First-principles data

H interstitial close to the Si(110)/SiO2 interface, within amorphous SiO2, 1.3 Å off interface 1, attached to 2 Si in charge state q = +1, to 1 Si in charge state q = -1
functional: r2SCAN meta-GGA
remark: one site in one model; a metastable level in HSE06; its rebonding leaves an atom further out short of a bond; the same calculation in HSE06 missed its lab check
thermodynamic charge-state transition energy (0/-1) from the top of the silicon valence band: 0.41 eV

Ge dangling bond with two Ge and one O back bonds near the Ge(001)/HfO2 interface, 0.4 Å into the Ge from interface 2, the lower (001) face of Ge against HfO2, total charge 0, reaction: Ge• + H2 → Ge-H + H
functional: HISS
remark: one path at one site in one model; not checked against measurements
ΔE of reaction, isolated reactants to isolated products: 1.36 eV